Simulation summary

- β-Ga₂O₃, complex of a Li-for-Ga substitution and a Fe-for-Ga substitution, charge -1, spin 2, on the Ga site with 4 O at a mean 1.84 Å and the Ga site with 6 O at a mean 2.00 Å, about C1 symmetry, nucleus: Fe with 6 O at 1.70 to 2.12 Å, part of the defect and with the most spin: DD-PBE0 on HSE06 geometries (remark: transition-metal guests' couplings missed their lab check; the orbital term is left out, and may be large) isotropic hyperfine constant a of iron-57 -20.1 MHz, anisotropic ⁵⁷Fe hyperfine coupling constant b (A∥ = a + 2b) -4.21 MHz